According to r2SCAN+U, Sc3MoO7 (space group C2221) has a volumetric mass density of 4.54 g/cm³. According to DFT (r2SCAN), ZnCo<sub>4</sub>Ti (space group F-43m, No. 216) has a plasma frequency of 4.07 eV, a Fermi velocity v<sub>F</sub> (rms) of 2.69 ×10⁵ m/s, a ρ·λ of 8.82 ×10⁻¹⁶ Ω m² and a transport spin polarization P<sub>t</sub> of 7 %. According to r2SCAN+U, NbMn<sub>3</sub>O<sub>8</sub> (space group Cc, No. 9) has a single-crystal elastic constant C11 of 214 GPa, a single-crystal elastic constant C12 of 99.9 GPa, a single-crystal elastic constant C13 of 81.9 GPa, a single-crystal elastic constant C22 of 238 GPa, a single-crystal elastic constant C23 of 74.3 GPa and a single-crystal elastic constant C33 of 196 GPa. According to DFT (r2SCAN), Am<sub>3</sub>Rb<sub>2</sub>O<sub>6</sub> (space group C2/m, No. 12) has an atomic volume of 19.8 Å³/atom.